First-principles data

1. a parallel bilayer of GaSe-type InTe sliding from AbbA BccB to AbbA CaaC stacking, sites lettered from the bottom, anions in capitals: rev-vdW-DF2 (remark: not checked against measurements) lattice constant a (taken from the isolated layer and kept fixed) 4.324 Å, change in the electrostatic potential rise from the vacuum below to the vacuum above 88.6 mV, switchable 2D polarisation (half the magnitude of the change in vertical dipole per unit area) 0.392 pC/m, single-layer 2D elastic constant C11 43.7 N/m, single-layer 2D elastic constant C12 11.2 N/m
2. InAlP2 (space group P-4m2), Ce on In's site, in the growth that favours it most, with chemical potentials relative to the elements of -3.47 eV for Ce and -0.66 eV for In: r²SCAN with HSE06 band edges (remark: not checked against measurements) formation energy at the VBM for charge state +1 1.95 eV, formation energy at the VBM for charge state 0 2.31 eV, formation energy at the VBM for charge state -2 7.70 eV, midgap formation energy 2.31 eV